Formula, Space group, System, Functional, Remark, Result, expt.
InZn2Rh8Sc4Ge, "C2/m, #12", -, GGA-PBEsol, -, computed VBM–CBM gap 0.00 eV, -
Ti2MoC2Si, P3m1, "neutral Si vacancy (12-fold site), 48-atom cell, from the pure elements", HSE06, doubtful: it includes the strain energy of another functional's geometry, defect formation energy 2.03 eV, -
AuTi, -, "film with its surfaces parallel to the (100) planes, slab thickness of about 14 Å", r²SCAN, doubtful, WF 4.33 eV, -
GaAgSr2, "P4/mmm, #123", -, PET-OMat-S (machine-learned potential), -, average volume per atom 29.9 Å3/atom, -
AlGa3La(1 0 0) surface, "I4mm, #107", film 6.7 angstroms in thickness, LDA, doubtful, N(E) within ~0.2 eV of EF 0.459 states/eV per atom, -
ordered Ga0.75Al0.25P0.25Sb0.75(11-20) surface, "P3m1, #156", film 6.3 angstroms in thickness, HISS+SOC, -, computed VBM–CBM gap 1.17 eV, -
ordered In0.25Al0.75As0.5Sb0.5, "P3m1, #156", "Sn atom occupying an As lattice site (SnAs) (next to 4 Al), 1/8 substitution", optB86b-vdW, doubtful: it includes the strain energy of another functional's geometry, energy of substitution 1.30 eV, -
Mg8Hf3ZrPb4, I4/mmm, -, PET-MAD-S 1.6 (machine-learned potential), -, formation energy from the elements -0.07 eV/atom, -
Al2TaTi5C4, "P-3m1, #164", "neutral C vacancy defect (VC) (next to 6 Ti), 48-atom supercell", HSE06, -, N(E) within ~0.4 eV of EF 0.293 states/eV per atom, -
ordered In0.5Ga0.5P0.75As0.25, "Fmm2, #42", "neutral interstitial O atom (O_i), supercell size: 32 atoms, reference: pure elements", r²SCAN+D3(BJ), doubtful: it includes the strain energy of another functional's geometry, defect formation energy -1.67 eV, -
CuBaSi(1 0 0) surface, "P4/nmm, #129", film 4.2 angstroms in thickness, r²SCAN, -, WF 3.39 eV, -
fergusonite lutetium niobate, -, "Br atom occupying an O lattice site (BrO) (4-fold site), 1/16 substitution", SCAN+rVV10, -, net magnetic moment of the simulation cell (spin only) 1 μ_B; maximum local spin moment 0.703 μ_B, -
Al4CdP4Se, "R3m, #160", "neutral Al antisite on the P site (AlP) (site 1 of 4), 40-atom supercell", GGA-PBEsol, doubtful, net magnetic moment of the simulation cell (spin only) 0.222 μ_B; maximum local spin moment 0.038 μ_B, -
Ga2InAs3, "Pmm2, #25", "neutral Ga antisite on the In site (GaIn), supercell size: 24 atoms, reference: pure elements", r²SCAN+D3(BJ), -, defect formation energy -0.18 eV, -
AgAuLa2Mg4, "Amm2, #38", -, TM, -, N(E) within ~0.2 eV of EF 0.637 states/eV per atom, -
Pt2PdCr, "P4/mmm, #123", -, GGA-PBEsol, -, average volume per atom 14.3 Å3/atom, -
ordered GaTe0.375Se0.625, "Pm, #6", "neutral Te self-interstitial (Te_i), supercell size: 32 atoms, reference: pure elements", r²SCAN+rVV10+SOC, doubtful: it includes the strain energy of another functional's geometry, defect formation energy 1.96 eV, -
InAuZrMg, "F-43m, #216", -, r²SCAN, -, a 6.864 angstrom; ρ_calc 8.777 g cm⁻³; average nearest-neighbor distance ⟨dNN⟩ 2.972 angstrom; mean interatomic distance between gold and its 8 nearest neighbouring atoms 2.972 angstrom, -
HfTaSnSe6, Cm, "sheet, 1 layer", optB88-vdW, -, N(E) within ~0.2 eV of EF 0.252 states/eV per atom, -
WMoS3Se, -, "neutral S vacancy (site 3 of 3) in a sheet, 36-atom cell", HSE06, -, computed largest spacing between adjacent energy levels near the Fermi level 1.675 eV; computed occupied-unoccupied gap 1.675 eV, -
Mn4UP2(0 0 1) surface, "P4_2/mnm, #136", film 8.9 angstroms in thickness, GGA-PBEsol, doubtful, average nearest-neighbor distance ⟨dNN⟩ 2.321 angstrom; film thickness (nucleus to nucleus) 7.328 angstrom; shortest interatomic distance d_min 2.166 angstrom, -
TaCs2Br6(0001) surface, "P-3m1, #164", film 18.8 angstroms in thickness, WC, -, N(E) within ~0.2 eV of EF 1.012 states/eV per atom, -
Hf3Ba3AsP5, "Cm, #8", -, MS0, doubtful: it includes the strain energy of another functional's geometry, ΔH_mix relative to BaHfAs2 (R-3m) and BaHfP2 (R-3m) 1.410 meV/atom, -
In2Po5, -, "Zn atom occupying an In lattice site (ZnIn) in a sheet, 1/10 substitution", HSE06, -, computed largest spacing between adjacent energy levels near the Fermi level 1.295 eV; maximum local spin moment 0.101 μ_B, -
CaMnF6, C2/m, -, PET-OMat-S (machine-learned potential), -, G_Hill 26.07 GPa; E_Hill 55.08 GPa; Poisson's ratio (Hill) 0.057; aggregate compressional wave velocity VP 4.582 km s⁻¹; aggregate shear-wave velocity VS 3.141 km s⁻¹; elastic Debye temperature θD 400.7 K, -
In3La12Mg, "P4/mmm, #123", "neutral La vacancy defect (VLa) (site 4 of 5), 32-atom supercell", HSE06, -, N(E) within ~0.4 eV of EF 1.050 states/eV per atom, -
NiFe4Mn2(11-20) surface, "R-3m, #166", film 3.6 angstroms in thickness, GGA-PBEsol, doubtful, average nearest-neighbor distance ⟨dNN⟩ 2.359 angstrom; film thickness (nucleus to nucleus) 2.753 angstrom; shortest interatomic distance d_min 2.249 angstrom, -
Rh5Ta4, "I4/mmm, #139", -, HSE06, doubtful: it includes the strain energy of another functional's geometry, formation energy from the elements -0.67 eV/atom, -
Pt3Ti3ScY2, "Amm2, #38", -, HSE06, -, computed VBM–CBM gap 0.00 eV, -
HInO2, "P2_13, #198", "Cd atom occupying an In lattice site (CdIn), 1/8 substitution", r²SCAN, -, computed largest spacing between adjacent energy levels near the Fermi level 2.131 eV; computed occupied-unoccupied gap 0.000 eV, undoped HInO2 (phase not stated): band gap 3.7 eV
Ca2Sr3Sb3, "P6_3/mcm, #193", "neutral Sr antisite on the Ca site (SrCa), supercell size: 32 atoms, reference: pure elements", MACE-MPA-0 (machine-learned potential), -, defect formation energy 0.02 eV, -
PdSeI2, P-1, "(110) surface, 10.7 Å film", SCAN+rVV10, doubtful: it includes the strain energy of another functional's geometry, E_surf 0.15 J m-2, -